Simulation summary

When ScHfN₂ (R3̄m) is calculated with r²SCAN, the V/N is 11.5 Å³ per atom.